According to r2SCAN, hexagonal Sr₃BO₃As (P6₃/mmc) (600 K) has a median mean free path of heat carriers of 9.9 nm, a median group velocity vg of the heat carriers of 2.5 km s⁻¹ and a median phonon lifetime (heat-carrying modes) of 4.1 ps. At the r2SCAN+rVV10 level, tetragonal AlGaSrSe₄ (P4/nbm) (300 K) shows a median mean free path of heat carriers of 24 nm, a median group velocity vg of the heat carriers of 2.0 km s⁻¹ and a median phonon lifetime (heat-carrying modes) of 12 ps. At the r2SCAN level, Ti2Se (Pnma) (at 600 K) shows a median mean free path of heat carriers of 20 nm, a median group velocity vg of the heat carriers of 3.2 km s⁻¹ and a median phonon lifetime (heat-carrying modes) of 5.9 ps. At the r2SCAN+rVV10 level, monoclinic Ga₂Cu₂Te₃Se (C2) (300 K) shows a median mean free path of heat carriers of 150 nm, a median group velocity vg of the heat carriers of 2.1 km s⁻¹ and a median phonon lifetime (heat-carrying modes) of 68 ps. According to r2SCAN+U, triclinic SrCaFeP₂O₈ (P1̄) (600 K) has a median mean free path of heat carriers of 7.7 nm, a median group velocity vg of the heat carriers of 2.8 km s⁻¹ and a median phonon lifetime (heat-carrying modes) of 2.6 ps. At the r2SCAN+rVV10 level, Ba3Te2Se (P-3m1) (at 600 K) shows a median mean free path of heat carriers of 13 nm, a median group velocity vg of the heat carriers of 1.6 km s⁻¹ and a median phonon lifetime (heat-carrying modes) of 7.2 ps. At the r2SCAN+rVV10 level, SiSeS (P21/c) (at 600 K) shows a median mean free path of heat carriers of 8.8 nm, a median group velocity vg of the heat carriers of 1.9 km s⁻¹ and a median phonon lifetime (heat-carrying modes) of 4.6 ps. At the r2SCAN+U level, orthorhombic CoLa₃O₆ (Cmc2₁) (600 K) shows a median mean free path of heat carriers of 19 nm, a median group velocity vg of the heat carriers of 2.5 km s⁻¹ and a median phonon lifetime (heat-carrying modes) of 5.3 ps.